According to PBEsol, Mn₃GeSn₂ (P6/mmm) (nonmagnetic calculation) has an average DOS within approximately ±0.4 eV of the Fermi level of 1.640 states/eV per atom and a ΔE vs. FM start of 260.4 meV per Mn atom.
At the MACE-MPA-0 (machine-learned potential) level, L12 PuAl₃ (under biaxial strain of +1.5% in the (001) plane) shows a maximum phonon frequency at Γ (simulation cell) of 230.8 cm^-1, an E(ε) − E(0) of 4.181 meV/atom and an average in-plane normal stress (+ tensile, − compressive) of 2.219 GPa.